First-principles data

Crystal	Space group	System	Functional	Result	experimental value
NbWTaSi6	I4mm	-	GGA-PBE	DOS within ~0.2 eV of EF 0.234 states/eV per atom	-
C1 V1 W1	Pmn21	-	revPBE	DOS within ~0.2 eV of EF 0.536 states/eV per atom	-
hcp V	P63/mmc	-	LDA+SOC	DOS within ~0.2 eV of EF 1.805 states/eV per atom	-
CdSbBiS	P4/nmm	at 3 GPa	GGA-PBEsol	DOS within ~0.2 eV of EF 0.146 states/eV per atom	-
C1 Ge1 Si2	Pmn21	[001], [010] shear strain component = +2.4%	vdW-DF-cx	DOS within ~0.2 eV of EF 0.128 states/eV per atom	-
Ca1 O6 Sc1 Sr1 Tc1	F-43m	-	GGA-PBE	DOS within ~0.2 eV of EF 0.504 states/eV per atom	-
C1 Hf1 N2 Ti2	Immm	-	vdW-DF-C09	DOS within ~0.2 eV of EF 0.331 states/eV per atom	-
Mo1 N2 W1	P63/mmc	-	GGA-PBE	DOS within ~0.2 eV of EF 0.362 states/eV per atom	-
Mo6 Ta1 Ti1	P4/mmm	-	SCAN	DOS within ~0.2 eV of EF 0.546 states/eV per atom	-
Mo1 Sn1	P213	-	WC	DOS within ~0.2 eV of EF 0.959 states/eV per atom	-
PbGe3	P-6m2	-	LAK	DOS within ~0.2 eV of EF 0.095 states/eV per atom	-
NbB2 (niobium diboride)	P6/mmm	lattice parameters set to ZrB2 values	LDA	DOS within ~0.2 eV of EF 0.405 states/eV per atom; average band velocity magnitude at EF 7.437 10⁵ m/s	-
C2 Mn6 Si1 Sn1	P4/mmm	biaxially strained by +2.4% in the (001) plane	r²SCAN	DOS within ~0.2 eV of EF 0.689 states/eV per atom; spin polarization near the Fermi level -34.03 %; max. atomic spin moment ms 2.854 Bohr magnetons	-
Ni	Fm-3m	-	RPBE	DOS within ~0.2 eV of EF 1.712 states/eV per atom; average band velocity magnitude at EF 2.777 10⁵ m/s; spin polarization near the Fermi level -79.18 %; Voigt–Reuss–Hill shear modulus 90.09 GPa; Hill Young's modulus EH 232.1 GPa; C11 256.8 GPa	shear modulus 76 GPa (electroformed), Young's modulus 200 GPa (fcc, 298 K), C11 246.5 GPa (fcc)
CoNiIn	P3m1	+3% biaxial strain in the (0001) plane	GGA-PBE	DOS within ~0.2 eV of EF 1.042 states/eV per atom; spin polarization near the Fermi level -50.12 %; max. atomic spin moment ms 1.110 Bohr magnetons	-
D019 Ti3Sn	-	-	GGA-PBEsol	DOS within ~0.2 eV of EF 1.029 states/eV per atom	-